Calculated properties

| compound | space group | case | functional | remark | result | expt. |
|---|---|---|---|---|---|---|
| Ho2O6TiZn | P21/m | - | DFT-PBEsol | without LO-TO splitting | highest zone-center phonon frequency 708 cm⁻¹ | - |
| CeO6Ti2 | C2/m | - | r²SCAN+rVV10 | - | net magnetic moment 0.00 μB per atom | - |
| BrCuTe4Zn4 | Cm | - | r²SCAN+rVV10 | - | calculated band gap 1.53 eV | - |
| clinopyroxene CaZnGe2O6 | C2/c | - | an independent-particle absorption spectrum (r²SCAN, shifted to HSE06's gap) | - | birefringence at 589 nm 0.050; refractive index at 589 nm 1.83; calculated height of the onset of absorption above the band gap 0.51 eV | - |
| Cu4LuNi | F-43m | - | DFT-r2SCAN | - | mean ε2 of the transitions between bands from 800 to 2500 nm 39.5; mean absorption of a small sphere in water from 700 to 1350 nm 4.9 μm² per μm³; mean absorption of a small sphere in water from 400 to 700 nm 22.4 μm² per μm³ | - |
| CaGe2MgN4 | I-4 | - | DFT-r2SCAN | - | calculated band gap 2.90 eV | - |
| Pb2TiO4 | Imm2 | - | r²SCAN+rVV10, at 0 K, by one route | - | spontaneous polarisation 68.0 μC/cm² | - |
| LiBO2 | I-42m | - | r²SCAN+rVV10 | - | density 1.58 g/cm³; energy above competing phases 77 meV/atom; cohesive energy 5.93 eV/atom | LiBO2 (phase not stated): density 2.18 g/cm³ (298 K, monoclinic) |
| KNbS2 | P63/mmc | carriers: electrons | a thermal average over PBEsol's bands (fitted to HSE06's) | - | electrons' conductivity mass on HSE06's bands 0.511 mₑ | - |
| CsO3Pa | Pm-3m | - | DFT-r2SCAN | - | density 7.87 g/cm³; energy above competing phases -152 meV/atom; cohesive energy 6.41 eV/atom | - |
| LuOI (lutetium oxide iodide) | P4/nmm | - | vdW-DF3-opt2 | - | density 7.81 g/cm³; energy above competing phases -85 meV/atom | - |
| CaMgSi2Zn2 | P-6m2 | - | DFT-r2SCAN | - | phonon-limited resistivity at 300 K along the best direction in r2SCAN 42.06 μΩ cm; ratio of the highest to the lowest resistivity by direction in r2SCAN 1.74; phonon-limited resistivity at 77 K by Ziman's formula in r2SCAN 9.53 μΩ cm; rise of the phonon-limited resistivity with temperature at 300 K in r2SCAN 0.367 % per K; Drude lifetime of the electrons at 300 K in r2SCAN 8.8 fs; plasma energy in r2SCAN 3.08 eV | - |
| S2Sn2Ta | R3m | - | DFT-r2SCAN | - | least plasma energy over polarisations 3.57 eV; share of sunlight that a flat surface absorbs 33 %; plasmonic quality −ε1/ε2 at 633 nm 0.76; reflectance at 633 nm 65 %; transmittance of daylight through a film 10 nm thick 35 % | - |
| H8Y2Zr | R-3m | - | DFT-r2SCAN | - | net magnetic moment 0.00 μB per atom | - |
| HgS4SiTl2 | I-42m | - | DFT-HSE06 | - | calculated band gap 1.78 eV | - |
| ordered WSe1.5S0.5 | P-6m2 | - | r²SCAN+D4 | - | net magnetic moment 0.00 μB per atom | - |